First-principles data

With transition-state theory on rev-vdW-DF2//r²SCAN+rVV10, we obtain for the reaction [C4H6O2]H* + RuO4 → [C4H6O2]ORuO2(OH)* at a full inhibitor layer of butanoic acid (bound by nPrCOOH + OH* → C4H7O2* + H2O; 3.4 per nm²) on OH-terminated amorphous SiO$_{2}$ (4.1 OH nm⁻²) (1.45 nm² supercell, gas pressure 10 Pa) (remark: not checked against measurements; one patch of a glass that a learned potential made; the slab has a lower form; with estimated vibrations) a log10 of the site-normalised net rate (s⁻¹) at 150 °C, parallel reactions not considered of -5.8, a log10 of the site-normalised net rate (s⁻¹) at 250 °C, parallel reactions not considered of -4.5 and a log10 of the site-normalised net rate (s⁻¹) at 350 °C, parallel reactions not considered of -4.1. With PBE0-D3(BJ)//ωB97X-D3(BJ), we obtain for gaseous MgO (name: magnesium monoxide) (remark: not checked against measurements; not a one-electron transition, so may not be a spectrum's first strong band) an electron affinity at the fixed neutral geometry of 1.61 eV. Calculations on a C atom (bonded to H and 2 C) of intact adsorbed hexafluoroacetylacetone (enol) on InGaZnO$_{4}$ (amorphous, bare surface) (adsorbed at an areal density of 0.86/nm²) with r²SCAN on r²SCAN+rVV10 geometries (remark: one small patch, and a learned potential made the glass; at best metastable, as a reacted form is lower; a bond of the surface opens) yield a ground-state q$_{Bader}$(C) of 0.02 e, a QTAIM charge of C in the presence of the core hole, including the hole's charge of -1.20 e and an adsorbate's uptake of Bader electrons in response to core ionisation (overstates the charge transfer) of 0.21. Calculations on a lone Ni adatom on the bare (001) facet of tetragonal W$_{2}$N (isotypic with β-Mo$_{2}$N) with rev-vdW-DF2 (remark: the same calculation in r2SCAN+rVV10 missed its lab check on metal adatoms; the program warned about an electronic state; the surface is metastable, as it has a lower form; one such structure, met by chance) yield an adsorption energy relative to the gas-phase atom after incorporation into or restructuring of the surface of -4.884 eV. Calculations on Cl on O's site in amorphous In-Zn oxide (In:Zn = 2:1) (at an O site originally bonded to Zn at 1.96 Å, Zn at 2.04 Å, In at 2.13 Å, In at 2.20 Å) with HSE06 (remark: a learned potential made the glass; not checked against measurements; one site in one model) yield a reaction energy for filling the oxygen vacancy with ½Cl$_{2}$ (charge state 0 → +1, Fermi level at the CBM, negative if favorable) of -1.80 eV and a reaction energy for filling the oxygen vacancy with ½Cl$_{2}$ (charge state +2 → +1, Fermi level at the CBM, negative if favorable) of -1.16 eV. With r²SCAN+rVV10//rev-vdW-DF2, we obtain for CH$_{3}$CH(CH$_{2}$)CH$_{3}$ adsorbed on the mixed aluminum/scandium-terminated (111) face of Al$_{3}$Sc already carrying 13.8 aluminum adatoms per square nanometer (slab area 1.16 × 10⁻¹⁴ cm² per cell) (remark: the same calculation in rev-vdW-DF2 missed its lab check on clean surfaces) a formation energy ΔE$_{f}$ with respect to gaseous CH$_{4}$ and H$_{2}$ of 2.51 eV and a ΔE$_{ads}$ relative to the clean surface (positive = weaker adsorption) of 0.19 eV. Calculations on gaseous SnMe(NH2) (name: amido(methyl)tin) with ωB97M-V//ωB97X-D3(BJ) yield a Sn 5p weight in the excess-electron MO of the relaxed anion of 89 %, a N 2p weight in the excess-electron MO of the relaxed anion of 6 % and a r$_{rms}$ of the extra electron's orbital in the relaxed anion of 2.3 Å. With HSE06, we obtain for an interstitial O$_{2}$ molecule in 1:4:1 amorphous In-Ga-Zn oxide (ratio In:Ga:Zn) (site bordering a void, geometry at charge 0: spin-triplet O$_{2}$, one O without metal bonds, the other with d(O–In) = 2.62 Å) (remark: a learned potential made the glass; not checked against measurements, and a related check on crystals missed; one site in one model; includes a lasting rearrangement of the glass) an effective U parameter (correlation energy) of 0.44 eV. Calculations on CH$_{3}$NHCH$_{2}$CH(a) → CH$_{3}$NCH$_{2}$CH(a) + H(a) on NiSi(111)-Ni/Si with harmonic transition-state theory on rev-vdW-DF2 (remark: this method missed its lab check on barriers; the surface itself rearranges; the barrier may be far too high, as the path may not begin at the reactant's lowest pose) yield a log10 of the rate constant of the forward reaction in s⁻¹ at 200 °C of 4.9, a log10 of the rate constant of the forward reaction in s⁻¹ at 300 °C of 6.3, a log10 of the rate constant of the forward reaction in s⁻¹ at 400 °C of 7.3 and a 300 °C reverse rate constant per site at unit coverages, log10(k/s⁻¹) of 0.6. Calculations on ScNi$_{2}$In [Fm$\bar{3}$m] (J ∥ [110] on (001), single crystal, Fuchs-Sondheimer-type diffuse surfaces with p = 0) with r²SCAN + a Boltzmann size-effect model (remark: not checked against measurements; its bulk resistivity comes from a calculation that missed its lab check) yield a resistivity of a 5 nm wide square wire at 295 K of 35.7 uOhm cm, a resistivity of a 10 nm wide square wire at 295 K of 24.6 uOhm cm and a resistivity of a 20 nm wide square wire at 295 K of 19.3 uOhm cm. With r²SCAN-D4//ωB97X-D3(BJ), we obtain for H⁻ production by DEA to gas-phase CH$_{2}$FCHF$_{2}$ with CHF$_{2}$CHF as the neutral fragment (parent molecule: 1,1,2-trifluoroethane) (remark: not checked against measurements) a thermochemical reaction threshold ΔE(0 K) of 3.36 eV. Calculations on gaseous YCp3(py) (py: pyridine) with PBE0-D3(BJ) yield a molecular dipole of 5.79 D, an E(HOMO) of -5.22 eV, a calculated H-L gap of 3.36 eV, a ZPVE of 901.0 kJ/mol, a standard molar entropy at 298 K of 607 J/(mol K) and a wavenumber of the strongest IR-active mode in the harmonic approximation of 795 1/cm. Calculations on SiI$_{3}$CH$_{3}$* → SiI$_{2}$CH$_{3}$* + I* on the Si-terminated C54-TiSi$_{2}$(111) surface with harmonic transition-state theory on optB88-vdW//rev-vdW-DF2 (remark: the same calculation in rev-vdW-DF2 missed its lab check on barriers) yield a log10 of the rate constant of the forward reaction in s⁻¹ at 200 °C of 9.4, a log10 of the rate constant of the forward reaction in s⁻¹ at 300 °C of 9.9, a log10 of the rate constant of the forward reaction in s⁻¹ at 400 °C of 10.3, a 300 °C reverse rate constant per site at unit coverages, log10(k/s⁻¹) of 1.3 and a log10 γ at 300 °C, γ = reaction probability per gas-surface collision of -1.1. With ωB97M-V//ωB97X-D3(BJ), we obtain for gaseous OsF4 (name: osmium tetrafluoride) (remark: a ground state's spin is unsure) a lowest-energy spin multiplicity of 5. Calculations on the aqueous cleavage of the Si-Ge bond of SiF3-GeH3 (a cluster model of SiGe) by OH⁻ (3 further explicit waters, etchant at 1 mol/L, associative path) with r²SCAN-D4/SMD//B3LYP-D4 (remark: this method missed its lab check; no saddle was found, so a constrained structure stands in for it) yield a G$_{rel}$ of the 1st TS (forming Si–O bond, 25 °C, zero at separated reactants) of 38.2 kJ/mol and a free energy of the fourth transition state (forming the Si–O bond) with respect to the isolated reactants at 25 °C of -33.8 kJ/mol. With PBEsol, we obtain for W on Cu's site at the 1/2⟨110⟩ edge dislocation in Cu [Fm-3m] (Burgers vector 1/2⟨110⟩, line along ⟨112⟩, glide plane (111), one defect per 8.7 Å of line) a distance between W and its closest neighboring atom in the bulk of 2.56 Å and a Löwdin partial charge of W in bulk material of -0.59 e. Calculations on H⁻ production by DEA to gas-phase TaH$_{2}$ with TaH as the neutral fragment with r²SCAN-D4//ωB97X-D3(BJ) (remark: not checked against measurements; a ground state's spin is unsure) yield a thermochemical reaction threshold ΔE(0 K) of 2.23 eV. With r2SCAN, we obtain for As substituting for C (AsC) in 4H-carborundum [P6$_{3}$mc] (4H, hexagonal C site, charge state +1) an on-site IFC of As (softest axis) of 26.6 eV/Å², an on-site IFC of As (intermediate axis) of 27.1 eV/Å² and a largest eigenvalue of the on-site force-constant matrix of As of 27.1 eV/Å². Calculations on gaseous InCl(NH2)2 with PBE0-D3(BJ) yield a molecular dipole of 3.49 D, an E(HOMO) of -7.43 eV, a calculated H-L gap of 5.86 eV, a ZPVE of 134.7 kJ/mol, a standard molar entropy at 298 K of 357 J/(mol K) and a wavenumber of the strongest IR-active mode in the harmonic approximation of 456 1/cm. Calculations on the dissociation step HF(a) → F(a) + H(a) on Ni$_{2}$Si(100) (δ phase, Ni termination, b < a < c) with harmonic transition-state theory on RPBE//rev-vdW-DF2 yield a log10 of the rate constant of the forward reaction in s⁻¹ at 200 °C of 6.6, a log10 of the rate constant of the forward reaction in s⁻¹ at 300 °C of 7.5, a log10 of the rate constant of the forward reaction in s⁻¹ at 400 °C of 8.1, a 300 °C reverse rate constant per site at unit coverages, log10(k/s⁻¹) of 1.6 and a log10 γ at 300 °C, γ = reaction probability per gas-surface collision of -6.5. Calculations on the gas-phase EI fragmentation pathway CrO$_{2}$ + e⁻ → CrO + O⁺ + 2e⁻ with B2GP-PLYP-D3(BJ)//ωB97X-D3(BJ) (remark: not checked against measurements; spin-contaminated) yield a thermochemical reaction threshold ΔE(0 K) of 19.70 eV. With PBEsol ΔSCF on r²SCAN+rVV10 geometries, we obtain for a C atom (bonded to 3 H and In; one of 3 alike) of intact adsorbed InMe3 on Ir(111) surface with a 1/4 ML (2×2) oxygen overlayer in fcc hollow sites (adsorbed at an areal density of 0.98/nm²) (remark: not checked against measurements; at best metastable, as a reacted form is lower) a ΔBE(C 1s) vs. C bonded to 3 H and In in InMe3(g) (adsorbate-free surface work function added) of -1.68 eV. With r²SCAN-D4/SMD//B3LYP-D4, we obtain for the aqueous cleavage of the Ge-Si bond of GeH(GeH3)(SiH3)-SiH3 (a cluster model of SiGe) by OH⁻ (3 further explicit waters, etchant at 1 mol/L, direct path with no adduct) (remark: this method missed its lab check; the change with temperature is unreliable; ωB97M-V's barriers for Ge and SiGe are far above those from measured etch rates) a log10 of the Eyring rate constant per bond (s⁻¹) at 80 °C and 1 M etchant of -8.3. With HSEsol, we obtain for a vacancy of Zn in wurtzite ZnO [P63mc] (in its lowest form at each charge) (remark: not checked against measurements) an Ω$_{rel}$ for q = -2 with E$_{F}$ at the valence-band maximum of 1.5 Å³, a charge-state -2 relaxation volume, Fermi level pinned to the conduction band edge of -3.2 Å³, a slope of defect formation energy vs. (001) biaxial tensile strain, charge state -2, Fermi level at VBM of -22 meV/% and a formation energy strain slope, uniaxial tension ∥ [100], q = -2, E$_{F}$ − E$_{VBM}$ = 0 of -6 meV/%.